[DFT-HSE06] diamond cubic Si in Fd-3m, Co on Si's site, charge -1, spin 1, about Cs symmetry, nucleus: Si with 1 Co at 2.33 Å and 3 Si at 2.34 to 2.37 Å, 2.33 Å from the atom with the most spin: atomic spin population (Voronoi partitioning) = -0.144 electrons, site-projected net spin of s character (PAW sphere) = -0.015 electrons, local p-channel spin population (PAW-sphere projection) = -0.076 electrons, integrated d spin density inside the atomic PAW sphere = 0.004 electrons
[r2SCAN on HSE06 geometries] 4H-SiC in P63mc, Fe on Si's site, 4H polytype, charge -1, spin 5/2, on the hexagonal site of Si, about C3v symmetry, nucleus: Fe with 4 C at 2.00 to 2.01 Å, part of the defect and with the most spin: atomic spin population (Voronoi partitioning) = 3.774 electrons